Calculated properties

[the study of a defect (r²SCAN, against HSE06's band edges)] SSc2Se2 (C2/m, no. 12), Ag_i: defect formation enthalpy at mid-gap EF under the growth conditions most favourable to the defect = 0.30 eV, formation energy of the interstitial with the Fermi level at midgap, referenced to the pure element = 0.30 eV
[the study of a defect (r²SCAN, against HSE06's band edges)] beta-CSi, Mg_i: defect formation enthalpy at mid-gap EF under the growth conditions most favourable to the defect = 4.53 eV, formation energy of the interstitial with the Fermi level at midgap, referenced to the pure element = 4.53 eV